DFT results

Within r²SCAN+rVV10, rhombohedral GeAs₂Te₄ [R-3m, no. 166] is found to have a Pugh ratio (K/G) of 1.42, a longitudinal wave velocity of 3.50 km/s, a shear sound velocity of 2.11 km/s, an average sound velocity of 2.33 km/s, a θ_Debye of 230 K and a minimum lattice thermal conductivity κ_min of 0.47 W m⁻¹ K⁻¹.
Within r²SCAN, tetragonal HfTiAl₂ [P4/mmm, no. 123] is found to have a normalized volume derivative of the magnetic moment, (V/M)(dM/dV) of 4.92 and a K of 113 GPa.
Within r²SCAN+rVV10, cubic Rb₂LiLuCl₆ [Fm-3m, no. 225] is found to have a conduction-band density-of-states effective mass of 3.2 m_0, an effective conduction band density of states (300 K) of 1.5e+20 per cm³, an energy separation to the next conduction band of 0.00 eV, a m_h of 2.0 m_0, a valence-band density-of-states effective mass of 7.7 m_0 and a valence band effective density of states N_v at room temperature of 5.4e+20 per cm³.
Within r²SCAN, tetragonal SrRhZn₂Ga [P4/mmm, no. 123] is found to have a computed band gap of 0.00 eV.
monoclinic Ca₂Nb₃Ge₄ [P2₁/c, no. 14] was studied in r²SCAN, where its maximum ρλ over the transport axes equals 50.9 ×10⁻¹⁶ Ω m².
Within r²SCAN, orthorhombic K₂HI₂O₆Cl [Pca2₁, no. 29] is found to have a conduction-band density-of-states effective mass of 0.99 m_0, an effective conduction band density of states (300 K) of 2.5e+19 per cm³, an energy separation to the next conduction band of 0.04 eV, a m_h of 3.5 m_0, a valence-band density-of-states effective mass of 5.2 m_0 and a valence band effective density of states N_v at room temperature of 2.9e+20 per cm³.
Within r²SCAN+rVV10 shifted to the HSE06 gap, Sr8P5Br [I-4] is found to have a refractive index at 589 nm (E ⊥ c) of 3.03 and a refractive index for 589 nm light polarised parallel to the c-axis of 3.14.
Within r²SCAN, hexagonal La₂OSeF₂ [P6₃/m, no. 176] is found to have a computed band gap of 2.98 eV.
Within HSE06, LaIO5 [C2/c] is found to have a computed band gap of 3.02 eV.
Within r²SCAN, tetragonal LaRhAgSn₂ [P4/nmm, no. 129] is found to have a shortest Rh–Sn bond length of 2.57 Å, a shortest Ag–Sn bond length of 2.81 Å and a shortest La–Sn bond length of 3.46 Å.
Within r²SCAN, hexagonal EuGaGe [P6₃/mmc, no. 194] is found to have a bulk modulus of 56 GPa.
Within r²SCAN+rVV10, La4BBr5 [C2/m] is found to have an imaginary dielectric function ε_2 (interband only) at 0.5 eV of 8.4, an imaginary dielectric function ε_2 (interband only) at 0.75 eV of 1.2, an imaginary dielectric function ε_2 (interband only) at 1 eV of 4.4, an imaginary dielectric function ε_2 (interband only) at 1.25 eV of 5.6, an imaginary dielectric function ε_2 (interband only) at 1.5 eV of 5.3 and an imaginary dielectric function ε_2 (interband only) at 2 eV of 3.1.